DFT results

According to r2SCAN+rVV10, a Hf atom (bonded to 4 Cl, and to N of the surface) of intact adsorbed HfCl4 on bare TiN(100) surface (θ = 0.86 nm⁻²) has an interatomic distance between bonded Hf and Cl atoms of 2.45 angstrom, a Hf–N bond length to the surface of 2.02 angstrom and a z coordinate relative to the highest non-hydrogen atom of the slab without adsorbate of 2.2 angstrom.